Computed values

LDA run on B₂Fe₂Ga in P2/m finished: net moment = 0.6 μB/atom
TASK run on F₂NiO₂ in P-1, with the lattice vectors of PdO₂F₂ finished: net moment = 0.0 μB/atom
PBEsol+SOC run on Cd₃Mn₃S₂Se₄ in P-3m1 (remark: not the ground state) finished: net moment = 1.1 μB/atom
HSEsol run on NiPdPt₈ in P4/m finished: net moment = 0.5 μB/atom